Q: What does transition-state theory on ωB97M-V//PBE0-D3(BJ) give for the gas-phase reaction ZnHCl → Zn + HCl (remark: not checked against measurements; the program warned about an electronic state)?
A: The lg(k∞/s⁻¹) at T = 200 °C is -18.3, the lg(k∞/s⁻¹) at T = 300 °C is -12.6 and the lg(k∞/s⁻¹) at T = 400 °C is -8.6.

Q: What does RPBE//r2SCAN+rVV10 give for the etch reaction MgO(s) + 2 HCl(g) + 2 NH3(g) → MgCl2(NH3)2(g) + H2O(g) of bulk crystalline MgO [Fm-3m] (remark: only r2SCAN+rVV10 has a lab check's verdict)?
A: The ΔE_overall per atom removed is -1.29 eV.

Q: What does ωB97M-V//r2SCAN+rVV10 give for the reaction NH2* + aniline → NHPh* + NH3 on α-cristobalite SiO2(101) with 4.9 NH2 per nm² (1.63 nm² cell) (remark: not checked against measurements; the slab has a lower form; the surface is metastable, as it has a lower form)?
A: The ΔE_r for forming the adsorbed products from the non-interacting reactants is -0.69 eV, the reaction energy from the separated reactants to the separated products is -0.27 eV and the energy required to desorb the gaseous product is 0.42 eV.

Task: estimate the ωB97X-D3(BJ) result for gaseous RuI(CO)3 (name: tricarbonyliodoruthenium).
Answer: interatomic distance d(Ru-I) 2.639 Å, shortest Ru–C bond length (central atom to ligand) 1.889 Å, longest Ru–C distance from the central atom to a ligand 1.968 Å, C-Ru-C bond angle (min.) 93 degrees, widest C–Ru–C angle 174 degrees and min ∠C-Ru-I 87 degrees